DFT results

| crystal | case | theory | remark | energy of mixing from TiSSe and ZrSSe as such sheets [meV/atom] |
|---|---|---|---|---|
| TiZr3S4Se4 | nanosheet | GFN1-xTB (tight binding) | doubtful: the cell and its end members may not have kept one structure | -15.96 |
| TiZrS2Se2 | nanosheet | SevenNet-l3i5 (machine-learned potential) | doubtful: the cell and its end members may not have kept one structure | 22.44 |
| Ti3ZrS4Se4 | nanosheet | GFN1-xTB (tight binding) | doubtful: the cell and its end members may not have kept one structure | -42.20 |